Computed values

Compound & Symmetry & Case & Functional & Result \\
\hline
tetragonal BaPbS$_{4}$ & I4 & (112)-oriented surface & r²SCAN & E$_{surf}$ 0.36 J m-2 \\
monoclinic BiZnO$_{2}$Cl & P2$_{1}$/m & - & r2SCAN+rVV10 & crystal density 6.41 g/cm³; E$_{hull}$ (compound itself excluded from the hull) 76 meV/atom; E$_{coh}$ 3.74 eV per atom \\